Computed values

Compound & Case & Theory & Remark & Result \\
\hline
Hf₀.₅Zr₀.₅O₂ (polar orthorhombic, No. 29) doped with Al on 6.25% of cation sites and Cl on 3.12% of anion sites & stress-free, one quasi-random Hf15Zr15Al2O62Cl2 cell, single domain, axis 1 the long one and 3 along the polarization as counted from fluorite & r²SCAN+rVV10 & not checked against measurements; uncertain, as one strain is very soft & piezoelectric constant d33 -2.9 pm/V; piezoelectric constant d31 -7.4 pm/V; piezoelectric constant d32 -2.4 pm/V; piezoelectric constant d15 -7.1 pm/V; piezoelectric constant d24 5.3 pm/V \\
polar orthorhombic (Pca21) ZrO₂ with Ge on 6.25% of the cation sites and Sn on 6.25% of the cation sites & stress-free, one quasi-random Zr28Ge2Sn2O64 cell, single domain, axis 1 the long one and 3 along the polarization as counted from fluorite & HSE06 hybrid DFT & not checked against measurements; the polar phase is strongly distorted; uncertain, as one strain is very soft & piezoelectric constant d33 -38.0 pm/V; piezoelectric constant d31 -99.6 pm/V; piezoelectric constant d32 5.1 pm/V; piezoelectric constant d15 -204.5 pm/V; piezoelectric constant d24 9.0 pm/V \\
polar orthorhombic (Pca21) HfO2 with Al on 6.25% of the cation sites and W on 3.12% of the cation sites & stress-free, one quasi-random Hf29Al2WO64 cell, single domain, axis 1 the long one and 3 along the polarization as counted from fluorite & HSE06 hybrid DFT & not checked against measurements; uncertain, as one strain is very soft & piezoelectric constant d33 -3.6 pm/V; piezoelectric constant d31 -14.4 pm/V; piezoelectric constant d32 -0.3 pm/V; piezoelectric constant d15 -15.9 pm/V; piezoelectric constant d24 5.2 pm/V \\
wurtzite ZnS with Cd on 33.3% of the cation sites & stress-free, one quasi-random Zn32Cd16S48 cell, single domain & DFT (PBEsol) & not checked against measurements & piezoelectric constant d33 3.8 pm/V; piezoelectric constant d31 -2.2 pm/V; piezoelectric constant d15 -5.8 pm/V; piezoelectric constant d33,f of a clamped film (along c) 2.15 pm/V \\